Ti-substituted Pca2₁ ZrO₂, 3.12% of cation sites, fully relaxed Zr₃₁TiO₆₄ supercell, one special quasi-random structure by DFT-LDA (remark: not checked against measurements) => lattice constant a 5.207 Å, lattice parameter b 5.006 Å, c lattice parameter 5.023 Å
AlN:Zn,Si (25 and 25 cat%, respectively), layered hexagonal structure with the layers fixed flat, fully relaxed Al₂₄Zn₁₂Si₁₂N₄₈ supercell, one special quasi-random structure by r²SCAN+rVV10 (remark: not checked against measurements) => lattice constant a 3.268 Å, c lattice parameter 4.266 Å
wurtzite GaN with 16.7% Ca and 8.33% Nb on the cation sublattice, fully relaxed Ga₃₆Ca₈Nb₄N₄₈ supercell, one special quasi-random structure by DFT (r2SCAN) (remark: not checked against measurements) => lattice constant a 3.310 Å, c lattice parameter 5.290 Å
Li₂PdGa (F4̄3m) by DFT (PBEsol) => a 6.0109 Å